Computed values

triclinic WCu3 [P-1, No. 2] by DFT-r2SCAN => density 12.31 g/cm³, energy above competing phases 75 meV/atom, cohesive energy 4.84 eV/atom, states at Fermi level 0.35 per eV per atom
tetragonal BaSr3Ti2Tc2O12 [P4/mmm, No. 123] by DFT-r2SCAN => density 5.94 g/cm³, energy above competing phases 7 meV/atom, cohesive energy 6.11 eV/atom
(30-31)-oriented hexagonal FeNi3 surface [P6_3/mmc, No. 194] by DFT-r2SCAN => work function 4.68 eV
Ca3YW6Si8 [P1] by DFT-r2SCAN => density 8.52 g/cm³, energy above competing phases 47 meV/atom, cohesive energy 5.68 eV/atom, states at Fermi level 0.30 per eV per atom
trigonal CuFeGaRhO5 [P3m1, No. 156] by HSE06+D3 => theoretical least direct gap 1.69 eV, density 6.33 g/cm³, energy above competing phases 76 meV/atom
triclinic Cu5MnO4 [P-1, No. 2] by r2SCAN+U => volume 12.2 Å³/atom
hexagonal Hf4Fe7Co [P-62m, No. 189] by DFT-r2SCAN => volume 14.5 Å³/atom
SnVF4 [P21/c] by r2SCAN+U+rVV10 => density 4.78 g/cm³, energy above competing phases 28 meV/atom
monoclinic Cu4ZnO3 [P2/m, No. 10] by DFT-r2SCAN => formation energy -0.73 eV/atom
monoclinic ScCrF5 [C2/c, No. 15] by r2SCAN+U => formation energy -3.58 eV/atom
tetragonal RuOs2O6 [P4_2/mnm, No. 136] by r2SCAN, from the Fermi surface => mean plasma frequency 2.95 eV
tetragonal LiTa12O12 [P4/mmm, No. 123], plane: (0 0 1), along: 1 0 0 by DFT-PBEsol => ideal shear strength 31.3 GPa, shear strain at the peak stress 30 %
orthorhombic BeP2S6 [Fdd2, No. 43] by DFT-r2SCAN => net magnetic moment 0.00 μB/atom
HfTi4N [C2/c], (100) surface by DFT-r2SCAN => surface energy 2.19 J/m2
orthorhombic CuIn3Si2 [Pmc2_1, No. 26], spin polarisation off by DFT-r2SCAN => volume 22.1 Å³/atom
FeRu5Al4 [P4/mmm] by DFT-r2SCAN => shear modulus 120 GPa, Young's modulus 305 GPa